Simulation summary

Ge2SeTe [R3m]
functional: MACE-MPA-0 (machine-learned potential)
energy of formation: -0.16 eV per atom

Ba2SnBi2(100) slab [P4/mbm], 21.0 Å film
functional: r²SCAN
mean distance to the nearest neighbour: 3.288 Å
distance between the film's outermost nuclei: 20.89 Å
shortest distance between two atoms: 2.984 Å

Hf4NO [P21/c], (110) surface, 9.3 Å film
functional: mBEEF
work function: 3.18 eV

Ba5AgZn4(101) slab [P4/mmm], 11.8 Å film
functional: r²SCAN
surface energy: 0.59 J/m²

Ga5AlP2As4 [P3m1]
functional: GGA-PBEsol
theoretical widest gap near the Fermi level: 0.680 eV
theoretical gap between filled and empty levels: 0.680 eV

keatite (SiO2), Si-site Se (Se_Si) (site 1 of 2), 1 in 12
functional: r²SCAN
lattice constant a: 7.315 Å
mean distance from the doped site to its 4 nearest neighbours: 1.827 Å

LaCoC(010) slab [P2_1/c], 12.5 Å film
functional: HSE12s+SOC
remark: doubtful: it includes the strain energy of another functional's geometry
surface energy: 1.14 J/m²

TaMo3 [Immm]
functional: r²SCAN
lattice constant a: 4.503 Å
lattice constant b: 4.497 Å
lattice constant c: 6.368 Å
density: 12.07 g/cm³
mean distance to the nearest neighbour: 2.755 Å
mean distance from Ta to its 8 nearest neighbours: 2.756 Å

Sn8Si7C [P1], neutral Sn-site vacancy (V_Sn) (site 2 of 8), 32-atom cell
functional: HSE
density of states within about 0.4 eV of the Fermi level: 0.198 states/eV per atom

Rb2LiCrI6, (10-10)-oriented film, about 14 Å thick (on the ordered crystal's own axes), with Cl for the outermost I
functional: GGA-PBEsol
mean distance to the nearest neighbour: 2.797 Å
height between the outermost atoms: 10.35 Å
distance from a replaced site to the nearest atom of the rest of the film: 2.328 Å

TaNi4Ga(010) slab [C2/m], 3.9 Å film
functional: PET-OMat-S (machine-learned potential)
surface energy: 2.27 J/m²

BaGa4Al3 [P4/mmm]
functional: r2SCAN+SOC
density of states within about 0.4 eV of the Fermi level: 0.262 states/eV per atom